{"formula": "vacancy-ordered double perovskite Rb2SnBr6", "sg": "Fm-3m", "xc": "DFT (LDA)", "V/N [A^3/atom]": 30.6}